Simulation summary

perovskite SrZrO3 with 1 Bi for Sr and 1 K for Sr in 8 formula units, lowest arrangement found, stress-free, space group P1 / HSE06 on r2SCAN+rVV10 geometries (remark: not checked against measurements; functionals give different space groups) / calculated Eg 5.05 eV
polar o-HfO₂ co-doped on the cation sublattice with Al (6.25%) and W (3.12%), no applied stress, one quasirandom Hf₂₉Al₂WO₆₄ supercell, single-domain homogeneous reversal by way of the T phase (P4_2/nmc) / HSE06 on r2SCAN+rVV10 geometries (remark: the tetragonal structure is distorted) / calculated Eg (at the transition state) 4.23 eV
Mg-substituted Pbca ZrO₂ (3.12% of cation sites) carrying both compensating (1.56%) and uncompensated (1.56%) vacancies on the O sublattice, zero stress, one Zr₃₁MgO₆₂ special quasirandom structure (SQS) / DFT (PBEsol) (remark: not checked against measurements) / calculated Eg (counting any defect levels) 1.46 eV
polar o-HfO₂ co-doped on the cation sublattice with Sc (12.5%) and Mo (6.25%), stress-free, one SQS (Hf₂₆Sc₄Mo₂O₆₄), homogeneous switching, polar layers become spacers and spacers become polar / HSE06 on r2SCAN+rVV10 geometries (remark: another path to the same state is lower) / calculated Eg (at the transition state) 3.43 eV
La-substituted Pbca HfO₂ (antipolar orthorhombic), La/(all cations) = 6.25%, compensating O vacancy site fraction = 1.56%, on a (111) polar-phase template at -2% epitaxial strain, in its own energetically favored orientation, one Hf₃₀La₂O₆₃ quasirandom configuration / HSE06 on r2SCAN+rVV10 geometries (remark: not checked against measurements) / calculated Eg (counting any defect levels) 5.02 eV
polar o-Hf₀.₅Zr₀.₅O₂ co-doped on the cation sublattice with Y (9.38%) and V (9.38%), zero stress, one Hf₁₃Zr₁₃Y₃V₃O₆₄ special quasirandom structure (SQS) / r2SCAN meta-GGA (remark: not checked against measurements; the polar phase is strongly distorted) / calculated Eg (counting any defect levels) 2.41 eV
Gd-substituted Pbca HfO₂ (antipolar orthorhombic), Gd/(all cations) = 12.5%, compensating O vacancy site fraction = 3.12%, on a (111) polar-phase template at -2% epitaxial strain, in its own energetically favored orientation, one Hf₂₈Gd₄O₆₂ quasirandom configuration / HSE06 on r2SCAN+rVV10 geometries (remark: not checked against measurements; 4f levels left out) / calculated Eg (counting any defect levels) 5.62 eV
zb-ZnS:Mg with Mg on 4.17% of cation sites, zero stress, one Zn₄₆Mg₂S₄₈ special quasirandom structure (SQS) / DFT-LDA (remark: the same calculation in HSE06 missed its lab check) / calculated Eg (counting any defect levels) 2.16 eV